## Li3S4V (space group P-43m)
derived from HSE06, and from the study of doping limits (r2SCAN+rVV10, against HSE06's band edges) results
separation of the n-type and p-type Fermi-level pinning energies: 1.87 eV